| formula | system | method | remark | change in vacuum level on adsorption (after minus before) [eV] |
|---|---|---|---|---|
| trimethylsilylated α-cristobalite SiO₂(101) (2.4 OSiMe3/nm², 2.4 OH/nm²) | intact adsorbed TaCl5, adsorbed at a surface density of 0.61 × 10¹⁴ per cm² | r2SCAN on r2SCAN+rVV10 geometries | one of several forms of this termination | 0.40 |